Simulation summary

| Formula | Symmetry | Case | Functional | Remark | Result |
|---|---|---|---|---|---|
| 6H-Ta2Ba4O9 | P63/m | bismuth dopant on a tantalum site, 1 out of 4 | TPSS | doubtful: it includes the strain energy of another functional's geometry | substitution energy E_sub 7.48 eV |
| Sn2AsTe | R3m | (11-20) surface, 6.1 Å film | r²SCAN | - | computed bandgap 0.00 eV |